Within r2SCAN, Hf2Ni4AlSi3 (#115) is found to have a bulk modulus of 184 GPa.
ThAu (#63) was studied in r2SCAN, where its width of hyperbolic range equals 0.00 eV and its mean interband ε2 from 800 to 2500 nm equals 41.
Li4ScUO6 (#5) was studied in r2SCAN+U, where its other spins edge below the valence band top equals 1.38 eV and its other spins edge above the conduction band bottom equals 0.10 eV.
Within r2SCAN, NbMoMn4 (F-43m) is found to have a mean Bader charge (Nb) of 0.80 e, a mean Bader charge (Mo) of -0.11 e and a mean Bader charge (Mn) of -0.17 e.
Within r2SCAN+U, SrCr(PO4)2 (#2) is found to have an electron mass (at 16° from [110]) of 18 m_e and an electron mass (at 15° from [1−1−1]) of 31 m_e.
Within r2SCAN+rVV10, Y2ScSb3 (#12) is found to have an elastic constant (C46) of 19.8 GPa.
Within HSE06, Li2OsO4 (#2) is found to have a sizes of the largest moments within atomic spheres (Os) of 0.76 μB and a sizes of the largest moments within atomic spheres (O) of 0.17 μB.
Y2MgNi9 (R3m) was studied in r2SCAN, where its bulk modulus equals 147 GPa.
Within r2SCAN+rVV10, Cs2LiLuCl6 (#225) is found to have an electron density of states mass of 3.0 m_e, an effective density of conduction states at 300 K of 1.3e+20 per cm³, a distance to the next conduction band of 0.00 eV, a hole mass of 2.1 m_e, a hole density of states mass of 8.1 m_e and an effective density of valence states at 300 K of 5.7e+20 per cm³.
Within r2SCAN, Y4Ni3In16 (P4/mmm) is found to have a formation energy of -0.4 eV/atom.
Within r2SCAN+rVV10, Ag2BiCl6 (P42/mnm) is found to have a nearest neighbours (Ag–Cl) of 2.62 Å and a nearest neighbours (Bi–Cl) of 2.69 Å.
Th6CoTl2 (P-62m) was studied in r2SCAN, where its absorption of a small sphere in water (400 to 700 nm) equals 13 μm²/μm³ and its absorption of a small sphere in water (700 to 1350 nm) equals 3.0 μm²/μm³.
Cu2CoMn3(PO4)6 (#1) was studied in r2SCAN+U, where its mean electron effective mass equals 4.90 m_e.
Li8NpS6 (#148) was studied in r2SCAN, where its nearest neighbours (Li–S) equals 2.39 Å and its nearest neighbours (Np–S) equals 2.70 Å.
Within r2SCAN+rVV10, Tl8S3I2 (#12) is found to have a field gradient Vzz (I) of 14.8 ×10²¹ V/m², a field gradient's asymmetry (I) of 0.32, a quadrupole coupling size (I) of 247 MHz and a highest NQR line (I) of 72.6 MHz.
Within r2SCAN, TiRhIrGe (#119) is found to have a resistivity times mean free path along worst axis of 71.8 ×10⁻¹⁶ Ω m².
As measured, Ag2SO4 (Fddd) has a refractive index of 1.758. Ag2SO4 (#227) was studied in r2SCAN shifted to the HSE06 gap, where its refractive index at long wavelengths equals 1.89, its electronic permittivity equals 3.58, its refractive index at 589 nm equals 1.93, its Abbe number equals 35, its onset of direct absorption at 1 per μm equals 4.10 eV and its computed onset above band gap equals 1.26 eV.
Within r2SCAN, Cu6Zn2Al (#12) is found to have an electrons per atom (filled shells, Cu 3d) of 9.8, a band centre from the Fermi level (filled shells, Cu 3d) of -3.38 eV, an electrons per atom (filled shells, Zn 3d) of 10, a band centre from the Fermi level (filled shells, Zn 3d) of -7.85 eV, an electrons per atom (filled shells, Al 3p) of 3.1 and a band centre from the Fermi level (filled shells, Al 3p) of -4.18 eV.
RbSrUCl6 (#163) was studied in r2SCAN+U, where its electron density of states mass equals 10 m_e, its effective density of conduction states at 300 K equals 8.4e+20 per cm³, its distance to the next conduction band of its spin equals 0.00 eV, its distance to the conduction bottom of the other spin equals 0.32 eV, its hole density of states mass equals 39 m_e and its effective density of valence states at 300 K equals 6.1e+21 per cm³.
La4ZrZn5 (#123) was studied in r2SCAN, where its states at the Fermi level equals 0.89 per eV per atom.
MgIr3Si7 (#167) was studied in r2SCAN, where its plasma frequency equals 2.78 eV, its rms Fermi velocity equals 4.05 ×10⁵ m/s, its resistivity times mean free path equals 27.5 ×10⁻¹⁶ Ω m², its lowest plasma frequency equals 2.78 eV, its highest plasma frequency equals 2.79 eV and its resistivity times mean free path along best axis equals 26.9 ×10⁻¹⁶ Ω m².
Within r2SCAN, Sc3RhGaAl2Sn2 (#38) is found to have an interband ε2 (0.5 eV) of 16, an interband ε2 (0.75 eV) of 14, an interband ε2 (1 eV) of 20, an interband ε2 (1.25 eV) of 19, an interband ε2 (1.5 eV) of 21 and an interband ε2 (2 eV) of 19.
LiBiI4 (#10) was studied in r2SCAN shifted to the HSE06 gap with spin–orbit coupling, where its refractive index at 589 nm (at 45° from c) equals 3.00, its refractive index at 589 nm (at 26° from a) equals 3.36 and its refractive index at 589 nm (along b) equals 3.36.
Within r2SCAN, RhIr2Pt2 (#12) is found to have a volume of 15 Å³/atom.
Within r2SCAN, LaRu2Al3 (Cmcm) is found to have a volume of 19 Å³/atom.
Within r2SCAN, Sb2(SO4)3 (P21/c) is found to have an electrons per atom (filled shells, Sb 5s) of 1.8, a band centre from the valence band top (filled shells, Sb 5s) of -5.60 eV, an electrons per atom (filled shells, Sb 5p) of 1.3, a band centre from the valence band top (filled shells, Sb 5p) of -4.92 eV, an electrons per atom (filled shells, S 3p) of 1.2 and a band centre from the valence band top (filled shells, S 3p) of -6.38 eV.
Within r2SCAN, Y2NiGaGe5 (#38) is found to have an electrons per atom (filled shells, Y 4d) of 2.2, a band centre from the Fermi level (filled shells, Y 4d) of -2.57 eV, an electrons per atom (filled shells, Ni 3d) of 8.9, a band centre from the Fermi level (filled shells, Ni 3d) of -2.13 eV, an electrons per atom (filled shells, Ga 4s) of 1.1 and a band centre from the Fermi level (filled shells, Ga 4s) of -6.48 eV.
ZrAgAuZn (#216) was studied in r2SCAN (remark: metallic, and in good metals electrons carry most of the heat), where its bulk over shear modulus equals 4.39, its longitudinal sound speed equals 3.96 km/s, its transverse sound speed equals 1.66 km/s, its mean sound speed equals 1.87 km/s, its Debye temperature equals 215 K and its minimum lattice thermal conductivity equals 0.60 W/(m K).
Ta3VMo2 (#123) was studied in r2SCAN, where its resistivity times mean free path along worst axis equals 19.6 ×10⁻¹⁶ Ω m².
Within r2SCAN+rVV10, ordered KCaAs0.5P0.5 (#99) is found to have a nearest neighbours (Ca–P) of 2.87 Å, a nearest neighbours (Ca–As) of 2.93 Å, a nearest neighbours (K–As) of 3.25 Å and a nearest neighbours (K–P) of 3.26 Å.
Co5Ga (#12) was studied in r2SCAN, where its elastic constant (C11) equals 298 GPa, its elastic constant (C12) equals 162 GPa, its elastic constant (C13) equals 99.4 GPa, its elastic constant (C22) equals 234 GPa, its elastic constant (C23) equals 173 GPa and its elastic constant (C33) equals 300 GPa.
La3Pt2Cu2Ge4 (#71) was studied in r2SCAN, where its states at the Fermi level per eV per atom of its element (La 5d) equals 1.02, its states at the Fermi level per eV per atom of its element (La 4f) equals 0.079, its states at the Fermi level per eV per atom of its element (Pt 5d) equals 0.64, its states at the Fermi level per eV per atom of its element (Cu 3d) equals 0.12, its states at the Fermi level per eV per atom of its element (Ge 4s) equals 0.030 and its states at the Fermi level per eV per atom of its element (Ge 4p) equals 0.41.